r2SCAN predicts that an O atom (neighbours Ga at 1.92 Å (which has 5 O), Zn at 1.92 Å (3 O), Zn at 1.97 Å (4 O); 3.32 Å from the defect) at an O vacancy (charge 0; the missing O was bonded to 1 In, 1 Ga and 2 Zn; nearest metals Ga at 1.8 Å, In at 2.3 Å, Zn at 2.5 Å, Zn at 2.5 Å and Zn at 3.2 Å) in glassy InGaZnO₄ (remark: not checked against measurements; a learned potential made the glass; with the core hole its sign may differ) has an O 1s binding energy shift in the initial-state approximation, relative to the O mean in the pristine film of 0.24 eV and an O 1s BE shift (initial state only, same atom, defective minus pristine) of 0.78 eV.